DFT results

crystal; space group; theory; N 2p PDOS per atom integrated over occupied states; occupied N 2p band center relative to the valence band maximum [eV]; H 1s PDOS per atom integrated over occupied states; occupied H 1s band center relative to the valence band maximum [eV]; W 5d PDOS per atom integrated over occupied states; occupied W 5d band center relative to the valence band maximum [eV]
triclinic C₇H₇NS₄W; P1̄, No. 2; r²SCAN+rVV10; 3.6; -5.50; 0.7; -6.04; 4.5; -3.03